First-principles data

NdTeO3Br in P4/nmm was studied in r2SCAN+rVV10, where its number of electrons in occupied 4p states per Br atom equals 5.4, its occupied Br 4p band center relative to the valence band maximum equals -2.22 eV, its number of electrons in occupied 2p states per O atom equals 4.9 and its occupied O 2p band center relative to the valence band maximum equals -3.19 eV.
Within r2SCAN, AuCuRhZn in Pmmm is found to have a number of electrons in occupied 3d states per Zn atom of 10 and a DOS-weighted average of E − E$_F$ over occupied Zn 3d states of -7.13 eV.
Within r2SCAN, Y5O4(TeO3)2Cl3 in C2/m is found to have a number of electrons in occupied 3p states per Cl atom of 5.6, an occupied Cl 3p band center relative to the valence band maximum of -1.43 eV, a number of electrons in occupied 2p states per O atom of 4.9 and an occupied O 2p band center relative to the valence band maximum of -2.01 eV.
Within r2SCAN, Ca2GeN2 in P42/mbc is found to have a number of electrons in occupied 4s states per Ge atom of 1.3, a DOS-weighted average of E − E$_F$ over occupied Ge 4s states of -9.06 eV, a number of electrons in occupied 4p states per Ge atom of 2.1, a DOS-weighted average of E − E$_F$ over occupied Ge 4p states of -3.70 eV, a number of electrons in occupied 2p states per N atom of 4.6 and a DOS-weighted average of E − E$_F$ over occupied N 2p states of -2.60 eV.
Within r2SCAN, Ag$_5$Pt$_2$ in C2/m is found to have a number of electrons in occupied 5d states per Pt atom of 9.3, a DOS-weighted average of E − E$_F$ over occupied Pt 5d states of -2.37 eV, a number of electrons in occupied 4d states per Ag atom of 9.9 and a DOS-weighted average of E − E$_F$ over occupied Ag 4d states of -4.57 eV.
MnZn2 in P-62m was studied in r2SCAN, where its number of electrons in occupied 3d states per Mn atom equals 5.7, its DOS-weighted average of E − E$_F$ over occupied Mn 3d states equals -3.34 eV, its number of electrons in occupied 3d states per Zn atom equals 10 and its DOS-weighted average of E − E$_F$ over occupied Zn 3d states equals -7.82 eV.
BiCa$_2$Sb in R3m was studied in r2SCAN+rVV10, where its number of electrons in occupied 6s states per Bi atom equals 1.8, its DOS-weighted average of E − E$_F$ over occupied Bi 6s states equals -10.69 eV, its number of electrons in occupied 6p states per Bi atom equals 4.3, its DOS-weighted average of E − E$_F$ over occupied Bi 6p states equals -1.96 eV, its number of electrons in occupied 5s states per Sb atom equals 1.8 and its DOS-weighted average of E − E$_F$ over occupied Sb 5s states equals -9.22 eV.
Within r2SCAN, Ca$_2$O$_9$Rb$_2$Si$_3$ in Pc is found to have a number of electrons in occupied 4p states per Rb atom of 6.0, an occupied Rb 4p band center relative to the valence band maximum of -9.03 eV, a number of electrons in occupied 3p states per Si atom of 0.9, an occupied Si 3p band center relative to the valence band maximum of -3.72 eV, a number of electrons in occupied 2p states per O atom of 5.2 and an occupied O 2p band center relative to the valence band maximum of -1.97 eV.
full-Heusler GeMnNi$_2$ was studied in r2SCAN, where its number of electrons in occupied 3d states per Ni atom equals 8.9, its DOS-weighted average of E − E$_F$ over occupied Ni 3d states equals -2.29 eV, its number of electrons in occupied 3d states per Mn atom equals 5.6, its DOS-weighted average of E − E$_F$ over occupied Mn 3d states equals -3.09 eV, its number of electrons in occupied 4s states per Ge atom equals 1.5 and its DOS-weighted average of E − E$_F$ over occupied Ge 4s states equals -10.16 eV.
Cs$_2$GaO$_3$Rb in C2/m was studied in r2SCAN, where its number of electrons in occupied 4p states per Ga atom equals 0.8, its occupied Ga 4p band center relative to the valence band maximum equals -2.14 eV, its number of electrons in occupied 2p states per O atom equals 5.2 and its occupied O 2p band center relative to the valence band maximum equals -0.95 eV.
Within r2SCAN, Co$_3$Si$_5$Zr$_2$ in Ibam is found to have a number of electrons in occupied 4d states per Zr atom of 3.2, a DOS-weighted average of E − E$_F$ over occupied Zr 4d states of -2.95 eV, a number of electrons in occupied 3d states per Co atom of 8.1, a DOS-weighted average of E − E$_F$ over occupied Co 3d states of -2.29 eV, a number of electrons in occupied 3p states per Si atom of 2.9 and a DOS-weighted average of E − E$_F$ over occupied Si 3p states of -4.53 eV.
Within r2SCAN, Ir$_5$Ti$_4$V in Pmmm is found to have a number of electrons in occupied 3d states per Ti atom of 2.8, a DOS-weighted average of E − E$_F$ over occupied Ti 3d states of -2.89 eV, a number of electrons in occupied 3d states per V atom of 3.8, a DOS-weighted average of E − E$_F$ over occupied V 3d states of -2.58 eV, a number of electrons in occupied 5d states per Ir atom of 7.9 and a DOS-weighted average of E − E$_F$ over occupied Ir 5d states of -3.73 eV.
Au$_2$P$_2$Se$_6$Tl$_2$ in C2/m was studied in r2SCAN+rVV10, where its number of electrons in occupied 4p states per Se atom equals 4.4 and its occupied Se 4p band center relative to the valence band maximum equals -2.73 eV.
Within r2SCAN, PtAuF6 in C2/c is found to have a number of electrons in occupied 5d states per Pt atom of 7.4, an occupied Pt 5d band center relative to the valence band maximum of -3.66 eV, a number of electrons in occupied 5d states per Au atom of 9.2, an occupied Au 5d band center relative to the valence band maximum of -2.21 eV, a number of electrons in occupied 2p states per F atom of 5.5 and an occupied F 2p band center relative to the valence band maximum of -4.02 eV.
KScUSe5 in Cmcm was studied in r2SCAN+rVV10, where its number of electrons in occupied 4p states per Se atom equals 4.5 and its occupied Se 4p band center relative to the valence band maximum equals -2.66 eV.
NTb$_3$Te$_3$ in P2$_1$/c was studied in r2SCAN+rVV10, where its number of electrons in occupied 5p states per Te atom equals 4.6 and its occupied Te 5p band center relative to the valence band maximum equals -2.16 eV.